Simulation summary

With DFT-r2SCAN, we obtain for the neutral O vacancy in gadolinium pyrosilicate (Gd₂Si₂O₇) in P2₁/c (μ_O at the O-rich limit) an energy of formation of 5.70 eV.
With DFT-r2SCAN, we obtain for the (100) surface plane of Tm₂SnTe in I4₁/amd a specific surface energy of 0.61 J m⁻².
With the study of a defect (r2SCAN, against HSE06's band edges), we obtain for an interstitial S atom in hafnium titanate (HfTiO₄) in P1̄ a ΔEf of the defect at midgap under optimal growth conditions for its formation of 4.29 eV and a formation energy of the interstitial with the Fermi level at midgap, referenced to the pure element of 4.29 eV.
Calculations on Co replacing Ga in beta-gallium(III) oxide with the study of a defect (r2SCAN, against HSE06's band edges) yield a ΔEf of the defect at midgap under optimal growth conditions for its formation of 0.41 eV.